* W8Ru6CoNi (Cmmm, No. 65): SevenNet-l3i5 (machine-learned potential) speed of sound (shear waves, polycrystal) 2.154 km/s, elastic Debye temperature θD 295.7 K
* RbKNaCuF6 (F-43m, No. 216): vdW-DF2 speed of sound (shear waves, polycrystal) 2.732 km/s, elastic Debye temperature θD 365.4 K